DFT results

Within DFT (PBEsol), D023 ZrAl3 (I4/mmm) is found to have a D(E) averaged from about 0.4 eV below to about 0.4 eV above EF of 0.269 states/eV per atom.
Within DFT-LDA, Au on the Pd site (Au_Pd) (next to 3 Ca and 6 Pb) in PbPdCa (P-62m) (16.7% Au doping) is found to have a D(E) averaged from about 0.4 eV below to about 0.4 eV above EF of 0.453 states/eV per atom.